Simulation summary

When CoBe2Si (space group I-4m2) (double counting: fixed, bands: r2scan, kelvin: 600) is calculated with r2SCAN+DMFT at 600 K with a fixed double counting, paramagnetic, the DMFT bandgap E_g in the PM phase is 0.0 eV, the ratio of the DMFT effective mass to the band mass is 1.15, the linear specific-heat coefficient γ (DMFT, per f.u.) is 2.7 mJ/(mol K²), the largest persistent on-site moment along one axis in the paramagnetic DMFT solution is 0.02 Bohr magnetons and the maximum DMFT instantaneous local moment √⟨m_z²⟩ is 1.23 Bohr magnetons.

When PdTe2O5(001) (space group P-421m) is calculated with r2SCAN+rVV10, the ionization potential (IP) is 5.44 eV.